Simulation summary

r²SCAN + spin-orbit coupling run on SrBi2O6 (P-31m) finished: spin splitting of the valence band = 0.00 meV, valence-band spin-splitting coefficient α = 0.00 eV Å, magnitude of the conduction-band spin splitting = 0.00 meV, spin-splitting parameter α of the conduction band = 0.00 eV Å